Simulation summary

| formula | functional | remark | Em of the Zn–vacancy complex on Ru sites, ∥ [1-210] [eV] | Em of the Zn–vacancy complex on Ru sites, ∥ [30-3-2] [eV] |
|---|---|---|---|---|
| grain-boundary diffusion of Zn along the (10-13)[1-210] symmetric tilt boundary of hcp Ru | DFT-PBEsol | the same calculation in r2SCAN missed its lab check | 1.33 | 3.21 |